Relaxed structures from a DFT study of these cases:
- a Ge dangling bond (backed by two Si and one Ge) with added NH2 near the interface of SiO2 on relaxed Si0.5Ge0.5(001)
- a Ge dangling bond (backed by two Si and one Ge) near the interface of SiO2 on relaxed Si0.5Ge0.5(001)

They can include metastable forms and reference structures, such as a clean host or a free molecule. Learned potentials proposed many of the starting structures, and made any amorphous part.

A periodic cell (Ge47H5NO72Si89), relaxed in r2SCAN:
214
Lattice="11.1006 0 0 0 11.1006 0 0.0499 0.6202 30.3851" pbc="T T T"
O 10.456 5.531 0.127
O 10.954 0.368 0.326
O 5.372 9.19 0.41
O 3.534 10.967 0.445
Ge 6.645 1.163 0.526
Ge 1.69 7.328 0.485
Si 4.701 4.787 0.704
Si 6.62 6.305 0.737
Si 0.963 1.478 0.799
Si 9.93 10.281 0.813
Si 9.527 4.449 0.906
Si 5.856 8.307 1.71
Si 2.712 0.33 1.822
Ge 5.632 2.936 1.918
Si 2.857 5.745 1.88
Ge 0.11 8.572 1.928
Si 8.235 0.167 2.052
Ge 10.978 3.039 2.11
Si 8.2 5.654 2.32
Ge 4.238 7.188 3.23
Ge 4.129 1.594 3.29
Si 1.46 4.386 3.307
Ge 9.736 7.181 3.35
Si 6.982 9.745 3.302
Si 1.537 9.903 3.3
Ge 9.601 1.575 3.462
Si 6.941 4.173 3.548
Ge 5.535 11.185 4.643
Ge 0.042 0.129 4.697
Si 2.791 2.997 4.708
Ge 0.038 5.723 4.717
Ge 5.516 5.683 4.737
Si 2.863 8.538 4.697
Si 8.375 8.528 4.766
Si 8.329 2.925 4.926
Ge 1.438 1.568 6.094
Si 4.119 4.339 6.141
Ge 1.467 7.131 6.092
Ge 6.998 7.082 6.106
Si 4.166 9.885 6.117
Si 9.733 9.888 6.132
Ge 6.935 1.462 6.154
Si 9.739 4.354 6.155
Ge 0.044 2.975 7.514
Ge 5.551 2.955 7.506
Si 2.77 5.699 7.513
Si 8.351 5.692 7.519
Ge 0.045 8.526 7.512
Ge 5.588 8.527 7.49
Si 2.796 11.245 7.492
Si 8.352 11.213 7.524
Ge 9.715 1.55 8.887
Ge 4.14 1.551 8.906
Si 1.432 4.336 8.908
Si 6.991 4.314 8.892
Ge 4.158 7.11 8.874
Ge 9.706 7.108 8.901
Si 1.451 9.89 8.906
Si 6.991 9.871 8.903
Si 2.795 2.981 10.282
Si 8.366 2.961 10.273
Ge 5.563 5.686 10.263
Ge 11.104 5.67 10.29
Si 2.81 8.511 10.282
Si 8.33 8.517 10.279
Ge 0.035 11.249 10.296
Ge 5.59 11.249 10.289
Si 9.691 9.877 11.64
Ge 1.45 1.592 11.696
Ge 7.015 1.58 11.69
Si 4.149 4.339 11.662
Si 9.701 4.304 11.688
Ge 1.441 7.07 11.663
Ge 6.968 7.102 11.669
Si 4.18 9.875 11.657
Ge 5.602 3.048 13.049
Si 8.32 5.671 13.033
Ge 11.072 8.476 12.987
Si 2.85 11.261 13.022
Ge 0.038 3.002 13.119
Si 2.773 5.639 13.083
Ge 5.547 8.504 13.08
Si 8.378 11.242 13.061
Si 1.408 9.868 14.257
Ge 4.26 1.58 14.412
Ge 9.715 7.002 14.418
Si 7.035 9.843 14.411
Ge 9.718 1.574 14.484
Si 6.935 4.447 14.504
Ge 4.081 7.083 14.462
Si 1.452 4.319 14.58
Si 2.63 8.508 15.724
Si 8.3 3.026 15.798
Si 8.392 8.467 15.773
Ge 0.105 11.191 15.763
Ge 5.706 11.238 15.792
Si 2.838 2.863 15.895
Ge 0.041 5.732 15.983
Ge 5.52 5.843 15.963
Ge 3.766 10.233 16.856
Si 2.048 0.832 16.966
Si 10.201 9.4 16.965
Si 7.117 1.541 17.14
Si 0.843 7.746 17.089
Si 4.231 4.263 17.25
Si 6.939 7.347 17.271
Ge 9.737 4.173 17.368
H 10.886 2.024 17.504
O 8.311 0.836 18.037
N 10.622 2.771 18.129
O 7.602 6.257 18.273
O 6.35 8.501 18.299
H 3.952 9.866 18.321
Si 5.518 2.646 18.411
O 3.283 5.07 18.377
O 9.81 9.833 18.512
O 1.861 0.745 18.633
O 1.078 7.649 18.741
H 0.262 2.96 18.785
O 4.352 1.576 18.857
Si 8.772 5.516 19.097
Si 8.898 10.983 19.199
O 0.866 5.185 19.523
Si 2.907 1.552 19.573
O 2.223 3.005 19.644
Si 2.359 4.591 19.621
O 9.836 6.645 19.601
O 6.238 3.136 19.78
Si 0.336 6.694 19.818
Si 6.527 9.097 19.798
O 7.591 10.303 19.882
O 9.817 0.654 20.305
O 5.085 9.629 20.346
O 8.104 4.845 20.423
Si 6.674 4.229 20.872
O 5.52 5.361 20.912
O 7.021 7.947 20.851
O 3.159 1.025 21.063
O 2.94 5.014 21.056
O 3.871 7.421 21.1
O 0.679 7.13 21.33
Si 4.164 5.905 21.58
Si 4.295 8.907 21.573
Si 10.39 11.387 21.779
O 2.994 9.726 22.039
O 9.933 9.858 22.002
O 0.893 11.426 22.032
Si 2.488 11.258 22.24
O 6.808 3.469 22.279
Si 6.813 7.946 22.462
O 5.399 8.706 22.768
O 9.709 1.246 22.875
Si 0.521 6.877 22.914
O 6.819 6.437 23.025
O 4.176 5.792 23.192
O 7.988 8.683 23.239
O 10.999 5.428 23.262
Si 9.527 9.084 23.347
O 10.58 7.908 23.562
O 3.026 0.642 23.686
O 1.938 7.054 23.655
Si 6.485 3.05 23.802
O 5.08 2.275 23.919
Si 9.201 1.954 24.229
O 9.716 3.458 24.194
O 7.59 1.982 24.29
Si 3.186 6.325 24.363
Si 10.07 4.975 24.508
Si 7.127 5.914 24.532
O 9.576 10.001 24.639
Si 3.984 1.417 24.739
O 6.515 4.418 24.689
O 8.73 5.86 24.681
O 2.73 5.06 25.241
O 3.929 7.401 25.303
O 3.064 2.475 25.531
O 9.746 1.253 25.583
O 6.508 6.977 25.595
O 4.673 11.53 25.839
O 10.877 5.086 25.896
Si 10.124 10.814 25.88
O 0.631 10.65 26.018
Si 3.139 3.897 26.272
Si 5.174 7.575 26.323
O 5.241 9.133 26.766
O 4.587 4.169 26.933
Si 4.483 10.53 27.114
O 9.447 10.22 27.227
O 2.89 10.294 27.305
Si 1.418 10.911 27.415
O 2.131 3.873 27.507
Si 10.605 5.04 27.481
O 1.35 1.388 27.701
O 4.953 6.684 27.658
O 9.101 5.553 27.813
O 10.79 3.523 28.064
Si 5.147 5.133 28.1
O 0.568 6.054 28.176
Si 1.163 2.867 28.291
O 6.697 4.701 28.252
O 5.004 11.145 28.538
Si 10.138 9.688 28.588
O 0.601 10.157 28.592
O 10.189 8.093 28.764
Si 7.97 5.392 28.955
Si 0.166 7.042 29.399
O 4.402 4.964 29.528
O 7.441 6.791 29.631
H 7.418 2.296 29.674
O 1.574 2.848 29.846
O 9.313 10.323 29.818
O 8.58 4.438 30.134
Si 5.049 11.265 30.179
H 2.77 8.949 30.352

A periodic cell (Ge47H5NO72Si89), relaxed in r2SCAN:
214
Lattice="11.1006 0 0 0 11.1006 0 0.0499 0.6202 30.3851" pbc="T T T"
O 10.448 5.548 0.13
O 10.957 0.381 0.33
O 5.373 9.2 0.418
Ge 6.645 1.175 0.535
Ge 1.688 7.338 0.492
O 3.535 10.977 0.453
Si 4.7 4.797 0.711
Si 6.62 6.315 0.745
Si 0.966 1.49 0.809
Si 9.931 10.294 0.814
Si 9.528 4.462 0.913
Si 5.856 8.317 1.718
Si 2.713 0.34 1.831
Ge 5.63 2.946 1.927
Si 2.856 5.755 1.887
Ge 0.108 8.584 1.933
Si 8.236 0.178 2.056
Ge 10.978 3.052 2.118
Si 8.2 5.664 2.328
Ge 4.237 7.198 3.237
Ge 4.129 1.604 3.299
Si 1.46 4.398 3.316
Si 6.983 9.756 3.308
Si 1.535 9.913 3.307
Ge 9.735 7.192 3.357
Ge 9.6 1.586 3.468
Si 6.939 4.183 3.556
Ge 0.041 0.139 4.704
Ge 5.536 0.094 4.651
Si 2.79 3.007 4.716
Ge 0.037 5.733 4.725
Ge 5.514 5.693 4.745
Si 2.861 8.548 4.704
Si 8.374 8.539 4.773
Si 8.328 2.934 4.933
Ge 1.436 1.578 6.102
Si 4.118 4.349 6.149
Ge 1.466 7.142 6.101
Ge 6.996 7.092 6.114
Si 4.164 9.895 6.124
Si 9.732 9.899 6.14
Ge 6.935 1.472 6.162
Si 9.738 4.363 6.162
Si 2.794 0.154 7.499
Ge 0.043 2.984 7.522
Ge 5.55 2.964 7.514
Si 2.769 5.71 7.521
Si 8.349 5.701 7.527
Ge 0.044 8.537 7.52
Ge 5.586 8.536 7.498
Si 8.352 11.222 7.534
Ge 4.138 1.56 8.914
Ge 9.715 1.558 8.897
Si 1.43 4.345 8.916
Si 6.989 4.324 8.9
Ge 4.156 7.12 8.883
Ge 9.704 7.118 8.908
Si 1.449 9.9 8.915
Si 6.987 9.881 8.911
Si 2.793 2.99 10.291
Si 8.363 2.968 10.281
Ge 5.561 5.695 10.272
Ge 11.102 5.679 10.296
Si 2.808 8.522 10.291
Si 8.327 8.526 10.286
Ge 0.035 11.258 10.308
Ge 5.585 11.258 10.297
Si 9.686 9.885 11.649
Ge 1.453 1.6 11.708
Ge 7.011 1.588 11.696
Si 4.147 4.348 11.673
Si 9.7 4.312 11.694
Ge 1.439 7.08 11.669
Ge 6.965 7.113 11.677
Si 4.176 9.886 11.67
Si 8.316 5.678 13.037
Ge 11.072 8.487 12.992
Si 2.851 11.271 13.042
Ge 0.034 3.01 13.126
Ge 5.598 3.052 13.058
Si 2.771 5.653 13.092
Ge 5.543 8.513 13.09
Si 8.371 11.25 13.068
Si 1.398 9.88 14.27
Ge 4.265 1.592 14.437
Ge 9.709 7.013 14.417
Si 7.026 9.853 14.425
Ge 9.713 1.578 14.486
Si 6.929 4.456 14.508
Ge 4.075 7.098 14.476
Si 1.453 4.325 14.582
Si 2.631 8.532 15.736
Si 8.302 3.037 15.793
Si 8.387 8.472 15.778
Ge 0.094 11.21 15.77
Ge 5.702 11.236 15.826
Si 2.829 2.874 15.904
Ge 0.05 5.754 15.972
Ge 5.515 5.848 15.971
Ge 3.716 10.287 16.881
Si 1.979 0.898 16.998
Si 10.195 9.409 16.963
Si 0.843 7.762 17.095
Si 7.132 1.557 17.152
Ge 9.776 4.187 17.324
Si 4.23 4.265 17.256
Si 6.942 7.342 17.278
N 10.921 2.809 17.85
H 10.35 1.984 17.994
O 8.372 0.916 18.072
O 7.616 6.243 18.265
O 6.357 8.491 18.314
H 3.928 9.878 18.332
Si 5.515 2.644 18.417
O 3.3 5.072 18.398
O 9.789 9.833 18.514
O 1.841 0.765 18.667
H 0.246 3.01 18.746
O 1.075 7.648 18.745
O 4.35 1.568 18.851
Si 8.785 5.495 19.086
Si 8.897 10.987 19.209
O 0.878 5.179 19.527
Si 2.915 1.552 19.589
Si 2.377 4.596 19.642
O 9.842 6.625 19.607
O 2.258 3.012 19.695
O 6.212 3.13 19.8
Si 0.341 6.686 19.819
Si 6.526 9.106 19.804
O 7.571 10.336 19.867
O 9.839 0.673 20.294
O 8.109 4.819 20.407
O 5.088 9.639 20.358
Si 6.674 4.228 20.876
O 5.533 5.372 20.923
O 7.043 7.975 20.865
O 3.182 1.011 21.072
O 2.945 5.04 21.077
O 3.89 7.432 21.115
O 0.686 7.13 21.329
Si 4.179 5.918 21.596
Si 4.306 8.918 21.591
Si 10.403 11.405 21.779
O 9.923 9.882 21.993
O 0.905 11.432 22.037
O 3.001 9.727 22.067
O 6.818 3.476 22.287
Si 2.501 11.262 22.254
Si 6.828 7.964 22.475
O 5.414 8.723 22.783
O 9.722 1.274 22.865
Si 0.534 6.89 22.915
O 6.835 6.452 23.031
O 4.195 5.805 23.209
O 11.005 5.447 23.274
O 8.002 8.698 23.258
Si 9.54 9.105 23.346
O 10.601 7.935 23.554
O 3.032 0.656 23.698
O 1.952 7.064 23.653
Si 6.495 3.059 23.81
O 5.087 2.291 23.932
Si 9.209 1.972 24.225
O 9.704 3.483 24.186
O 7.598 1.983 24.29
Si 3.195 6.337 24.371
Si 10.073 4.992 24.517
Si 7.138 5.928 24.54
O 9.603 10.032 24.63
O 6.537 4.428 24.695
O 8.741 5.887 24.696
Si 3.991 1.431 24.751
O 2.731 5.072 25.246
O 3.93 7.414 25.317
O 3.068 2.488 25.541
O 9.768 1.278 25.577
O 6.509 6.988 25.6
O 4.681 11.545 25.849
O 10.88 5.083 25.906
Si 10.143 10.838 25.879
O 0.648 10.673 26.023
Si 3.142 3.912 26.279
Si 5.178 7.588 26.333
O 5.25 9.147 26.772
O 4.591 4.187 26.936
Si 4.492 10.543 27.124
O 9.46 10.242 27.222
O 2.9 10.305 27.315
Si 1.43 10.926 27.424
O 2.136 3.888 27.517
Si 10.607 5.046 27.491
O 1.366 1.402 27.716
O 4.96 6.699 27.668
O 9.102 5.559 27.821
O 10.797 3.531 28.078
Si 5.15 5.147 28.107
O 0.567 6.065 28.183
Si 1.172 2.881 28.304
O 6.699 4.71 28.26
O 5.012 11.157 28.548
Si 10.144 9.705 28.587
O 0.608 10.17 28.596
O 10.191 8.109 28.76
Si 7.971 5.4 28.964
Si 0.164 7.057 29.403
O 4.402 4.975 29.534
O 7.442 6.799 29.638
H 7.415 2.308 29.681
O 9.318 10.34 29.815
O 1.582 2.863 29.859
O 8.582 4.446 30.143
Si 5.051 11.277 30.189
H 2.769 8.958 30.358

A periodic cell (Ge47H5NO72Si89), relaxed in r2SCAN:
214
Lattice="11.1006 0 0 0 11.1006 0 0.0499 0.6202 30.3851" pbc="T T T"
O 10.496 5.468 0.158
O 10.978 0.429 0.286
O 5.346 9.203 0.387
O 3.515 10.989 0.413
Ge 6.624 1.178 0.508
Ge 1.702 7.333 0.507
Si 4.692 4.779 0.695
Si 6.605 6.312 0.724
Si 9.942 10.331 0.733
Si 0.958 1.537 0.849
Si 9.509 4.432 0.925
Si 5.831 8.314 1.685
Si 2.706 0.34 1.807
Ge 5.619 2.939 1.919
Si 2.849 5.733 1.879
Ge 0.089 8.602 1.89
Si 8.23 0.168 2.004
Ge 10.927 3.034 2.175
Si 8.18 5.666 2.313
Ge 4.225 7.184 3.218
Ge 4.115 1.596 3.286
Si 1.439 4.394 3.311
Ge 9.721 7.2 3.326
Si 6.972 9.75 3.266
Si 1.517 9.914 3.281
Ge 9.554 1.551 3.477
Si 6.925 4.178 3.543
Ge 5.525 11.182 4.626
Ge 0.017 0.123 4.693
Si 2.765 2.998 4.702
Ge 0.017 5.738 4.706
Ge 5.494 5.683 4.728
Si 2.839 8.536 4.675
Si 8.35 8.535 4.745
Si 8.295 2.919 4.926
Ge 1.402 1.575 6.083
Si 4.091 4.343 6.13
Si 9.715 4.355 6.135
Ge 1.442 7.141 6.084
Ge 6.972 7.086 6.087
Si 4.147 9.878 6.095
Si 9.703 9.887 6.123
Ge 6.902 1.462 6.154
Ge 5.512 2.954 7.495
Ge 11.109 2.981 7.512
Si 2.741 5.703 7.502
Si 8.321 5.691 7.492
Ge 0.013 8.528 7.502
Ge 5.561 8.515 7.483
Si 2.766 11.242 7.456
Si 8.322 11.209 7.519
Ge 4.097 1.54 8.877
Ge 9.675 1.549 8.887
Si 1.401 4.346 8.901
Si 6.956 4.32 8.864
Ge 4.124 7.103 8.879
Ge 9.67 7.103 8.875
Si 1.426 9.897 8.879
Si 6.963 9.861 8.896
Si 2.762 2.969 10.256
Si 8.303 2.963 10.254
Ge 5.535 5.669 10.263
Ge 11.069 5.69 10.275
Si 2.77 8.527 10.269
Si 8.309 8.502 10.272
Ge 5.532 11.232 10.257
Ge 11.116 11.246 10.28
Ge 6.927 1.572 11.65
Si 4.123 4.293 11.649
Si 9.654 4.313 11.642
Si 9.69 9.859 11.624
Ge 1.428 1.59 11.682
Ge 1.39 7.112 11.654
Ge 6.924 7.106 11.665
Si 4.14 9.874 11.661
Si 8.312 11.224 12.948
Si 2.753 5.659 12.99
Si 8.277 5.655 13.002
Si 2.818 11.268 13.037
Ge 5.508 2.962 13.099
Ge 11.084 3.004 13.06
Ge 5.5 8.505 13.09
Ge 11.073 8.52 13.066
Ge 9.641 1.528 14.35
Si 1.406 4.375 14.45
Si 6.881 4.408 14.444
Ge 4.014 7.046 14.436
Ge 9.616 7.032 14.404
Si 1.434 9.934 14.372
Si 7.005 9.896 14.363
Ge 4.159 1.503 14.559
Si 8.255 2.954 15.678
Ge 11.058 11.22 15.745
Si 2.676 8.533 15.796
Si 8.264 8.475 15.762
Si 2.705 2.973 15.851
Ge 0.049 5.795 15.877
Ge 5.548 5.832 15.9
Ge 5.685 11.142 15.904
Ge 4.63 9.199 17.006
Si 10.09 9.394 16.963
Si 1.137 1.657 17.106
Ge 9.713 4.217 17.108
Si 4.226 4.27 17.144
Si 0.808 7.777 17.082
Si 7.155 1.546 17.162
Si 6.707 7.551 17.31
N 10.945 2.762 17.898
O 8.441 1.02 18.118
O 7.511 6.274 18.123
H 10.26 2.137 18.328
Si 5.444 2.605 18.336
O 3.378 5.132 18.319
O 1.785 0.842 18.405
H 4.121 9.681 18.372
O 9.715 9.847 18.52
O 6.831 8.608 18.619
O 4.348 1.416 18.665
H 0.289 3.252 18.677
O 1.007 7.58 18.728
Si 8.653 5.479 18.91
Si 8.947 11.066 19.249
Si 2.918 1.481 19.393
O 0.926 5.064 19.391
O 2.403 3.003 19.547
Si 2.475 4.598 19.544
O 9.809 6.459 19.52
Si 0.305 6.535 19.742
O 5.871 3.174 19.805
Si 6.735 9.267 20.055
O 7.656 10.597 20.088
O 8.01 4.664 20.17
O 9.996 0.715 20.265
O 5.239 9.718 20.529
Si 6.575 4.231 20.786
O 3.059 0.888 20.872
O 5.602 5.51 20.936
O 3.011 5.078 20.974
O 3.941 7.512 21.128
O 7.271 8.202 21.16
O 0.688 6.867 21.268
Si 4.201 5.985 21.563
Si 4.378 8.964 21.68
Si 10.404 11.384 21.787
O 9.856 9.874 21.96
O 3.038 9.736 22.11
O 0.887 11.38 22.092
O 6.759 3.512 22.211
Si 2.491 11.258 22.192
Si 6.893 8.116 22.727
O 9.68 1.256 22.844
Si 0.452 6.696 22.853
O 5.41 8.758 22.941
O 6.926 6.564 23.142
O 4.144 5.837 23.172
O 10.984 5.248 23.302
O 10.349 7.668 23.256
Si 9.589 9.06 23.327
O 3.032 0.747 23.593
O 8.003 8.91 23.59
Si 6.429 3.095 23.733
O 1.825 6.991 23.662
O 5.01 2.365 23.908
Si 9.102 1.882 24.213
O 7.503 1.98 24.167
Si 3.133 6.319 24.349
O 9.704 3.342 24.388
O 6.496 4.436 24.646
Si 10.074 4.875 24.592
Si 7.154 5.915 24.606
O 10.229 9.833 24.555
Si 3.957 1.449 24.721
O 8.746 5.774 24.797
O 2.731 5.027 25.217
O 3.884 7.389 25.299
O 9.464 1.016 25.52
O 3.032 2.45 25.583
O 6.485 6.942 25.674
Si 10.236 10.752 25.847
O 4.653 11.521 25.782
O 10.931 5.055 25.941
O 0.695 11.031 26.131
Si 3.145 3.895 26.282
Si 5.124 7.564 26.334
O 5.223 9.13 26.743
O 4.609 4.172 26.907
O 9.555 10.008 27.113
Si 4.488 10.542 27.087
O 2.905 10.299 27.32
Si 10.642 5.022 27.522
Si 1.486 11.009 27.535
O 2.179 3.92 27.553
O 4.877 6.687 27.675
O 9.133 5.532 27.838
O 1.574 1.424 28.033
O 10.85 3.506 28.106
Si 5.14 5.136 28.091
O 6.702 4.741 28.221
O 0.591 6.057 28.205
Si 1.25 2.945 28.42
O 5.024 11.166 28.506
Si 10.176 9.643 28.56
O 0.63 10.131 28.589
O 10.194 8.071 28.863
Si 7.974 5.399 28.956
O 4.412 4.926 29.522
Si 0.19 7.015 29.451
O 7.446 6.801 29.626
H 7.381 2.323 29.652
O 9.338 10.401 29.714
O 1.58 3.061 29.989
O 8.559 4.44 30.143
Si 5.035 11.281 30.152
H 2.78 8.941 30.35

A periodic cell (Ge47H5NO72Si89, charge +2), relaxed in HSE06:
214
Lattice="11.1006 0 0 0 11.1006 0 0.0499 0.6202 30.3851" pbc="T T T"
O 10.429 5.562 0.173
O 10.946 0.356 0.354
O 5.385 9.186 0.404
Ge 6.644 1.16 0.522
Ge 1.685 7.325 0.502
O 3.548 10.951 0.469
Si 4.698 4.792 0.722
Si 0.962 1.463 0.796
Si 6.619 6.298 0.759
Si 9.926 10.265 0.822
Si 9.521 4.455 0.933
Si 5.856 8.31 1.706
Si 2.713 0.325 1.825
Ge 5.631 2.931 1.921
Si 2.853 5.746 1.894
Ge 0.111 8.568 1.946
Si 8.228 0.163 2.049
Ge 10.989 3.039 2.111
Si 8.192 5.652 2.348
Ge 4.233 7.199 3.229
Ge 4.121 1.601 3.297
Si 1.46 4.389 3.315
Si 6.978 9.746 3.302
Si 1.535 9.909 3.311
Ge 9.729 7.186 3.363
Ge 9.593 1.58 3.452
Si 6.929 4.168 3.56
Ge 5.528 11.184 4.639
Ge 0.032 0.139 4.693
Si 2.785 3.007 4.715
Ge 0.032 5.722 4.721
Ge 5.505 5.691 4.732
Si 2.864 8.546 4.702
Si 8.367 8.538 4.771
Si 8.328 2.926 4.927
Ge 6.929 1.463 6.149
Ge 1.421 1.582 6.093
Si 4.109 4.354 6.141
Ge 1.463 7.138 6.089
Ge 6.989 7.088 6.103
Si 4.163 9.892 6.125
Si 9.724 9.903 6.13
Si 9.732 4.358 6.158
Si 2.783 0.159 7.479
Ge 0.035 2.988 7.527
Ge 5.546 2.967 7.49
Si 2.763 5.71 7.516
Si 8.342 5.699 7.512
Ge 0.039 8.54 7.5
Ge 5.588 8.53 7.499
Si 8.344 11.218 7.527
Ge 4.123 1.572 8.886
Ge 9.694 1.562 8.895
Si 6.982 4.324 8.879
Si 1.425 4.359 8.918
Ge 4.147 7.117 8.884
Ge 9.697 7.123 8.884
Si 1.444 9.908 8.89
Si 6.992 9.88 8.912
Si 2.795 3.001 10.28
Si 8.335 2.978 10.273
Ge 5.559 5.681 10.266
Ge 11.094 5.707 10.287
Si 2.798 8.543 10.271
Si 8.341 8.525 10.284
Ge 0.03 11.258 10.289
Ge 5.564 11.265 10.262
Si 4.168 9.9 11.647
Si 9.709 9.881 11.65
Ge 1.445 1.61 11.68
Ge 6.956 1.595 11.675
Si 4.148 4.338 11.682
Si 9.685 4.329 11.661
Ge 1.427 7.13 11.657
Ge 6.962 7.111 11.659
Si 2.775 5.7 13.037
Si 8.309 5.677 13.016
Si 8.338 11.25 12.988
Si 2.845 11.282 13.02
Ge 0.023 3.028 13.077
Ge 5.56 3.02 13.12
Ge 5.536 8.53 13.06
Ge 11.103 8.523 13.061
Si 1.445 9.969 14.347
Ge 9.671 1.567 14.373
Ge 9.682 7.024 14.408
Si 7.038 9.857 14.372
Ge 4.147 1.562 14.519
Si 1.447 4.389 14.483
Si 6.933 4.456 14.495
Ge 4.088 7.113 14.453
Si 8.318 3.004 15.732
Ge 11.098 11.25 15.744
Si 2.626 8.516 15.795
Si 8.369 8.489 15.763
Ge 5.79 11.274 15.831
Si 2.747 3.003 15.897
Ge 0.082 5.784 15.916
Ge 5.527 5.842 15.944
Si 10.166 9.418 16.965
Ge 4.167 9.881 16.961
Si 1.186 1.656 17.13
Si 0.807 7.759 17.137
Si 7.197 1.598 17.195
Ge 9.809 4.189 17.211
Si 6.957 7.314 17.244
Si 4.239 4.295 17.252
N 10.99 2.711 17.958
O 8.43 0.974 18.122
O 7.729 6.237 18.177
H 10.295 2.069 18.346
O 6.279 8.421 18.287
O 1.859 0.796 18.385
Si 5.494 2.625 18.39
O 3.377 5.121 18.42
O 9.777 9.838 18.511
H 3.906 9.998 18.453
O 4.361 1.461 18.646
H 0.333 3.145 18.768
O 1.023 7.596 18.767
Si 8.797 5.411 19.054
Si 8.882 10.971 19.234
Si 2.942 1.482 19.408
O 2.34 2.974 19.519
O 0.949 5.109 19.511
Si 2.464 4.565 19.637
O 9.866 6.463 19.656
Si 6.5 9.051 19.789
O 7.52 10.303 19.779
O 6.008 3.072 19.854
Si 0.361 6.592 19.855
O 9.818 0.656 20.311
O 8.047 4.649 20.258
O 5.056 9.563 20.319
O 7.051 7.945 20.835
O 3.147 0.886 20.865
Si 6.625 4.155 20.873
O 5.564 5.367 20.953
O 3.013 4.921 21.087
O 3.861 7.372 21.112
O 0.716 7.033 21.346
Si 4.192 5.875 21.628
Si 4.285 8.86 21.579
Si 10.42 11.399 21.801
O 2.998 9.703 22.029
O 9.963 9.876 22.001
O 0.926 11.453 21.967
Si 2.517 11.25 22.165
O 6.852 3.426 22.27
Si 6.838 7.943 22.458
O 5.414 8.686 22.74
O 9.759 1.27 22.882
Si 0.537 6.843 22.945
O 6.868 6.444 23.023
O 4.186 5.789 23.228
O 8.001 8.724 23.195
O 11.018 5.405 23.305
Si 9.544 9.086 23.341
O 10.578 7.892 23.513
O 3.08 0.705 23.564
O 1.951 7.049 23.673
Si 6.527 3.03 23.807
O 5.131 2.251 23.909
O 9.75 3.447 24.24
Si 9.24 1.946 24.258
O 7.633 1.968 24.29
Si 3.192 6.325 24.402
Si 7.15 5.911 24.538
Si 10.087 4.964 24.557
O 9.599 9.98 24.639
Si 4.004 1.416 24.706
O 6.543 4.411 24.661
O 8.747 5.85 24.694
O 2.736 5.061 25.265
O 3.941 7.407 25.318
O 3.095 2.485 25.485
O 9.776 1.219 25.591
O 6.513 6.974 25.579
O 4.634 11.497 25.804
O 10.882 5.097 25.939
Si 10.14 10.779 25.895
O 0.642 10.604 26.024
Si 3.151 3.882 26.278
Si 5.192 7.575 26.334
O 5.262 9.133 26.764
O 4.587 4.165 26.953
Si 4.48 10.518 27.108
O 9.452 10.194 27.232
O 2.896 10.258 27.311
Si 1.427 10.876 27.42
O 2.131 3.829 27.496
Si 10.605 5.01 27.522
O 1.362 1.354 27.682
O 4.982 6.677 27.657
O 9.102 5.522 27.849
O 10.792 3.481 28.058
Si 5.152 5.13 28.117
O 0.568 6.003 28.241
Si 1.164 2.826 28.28
O 6.695 4.684 28.283
O 4.994 11.146 28.529
Si 10.145 9.666 28.595
O 0.604 10.141 28.6
O 10.203 8.073 28.755
Si 7.967 5.373 28.986
Si 0.157 7.027 29.425
O 4.402 4.988 29.544
H 7.425 2.304 29.679
O 7.436 6.771 29.66
O 1.57 2.807 29.834
O 9.326 10.296 29.828
O 8.58 4.43 30.17
Si 5.049 11.258 30.171
H 2.769 8.942 30.371
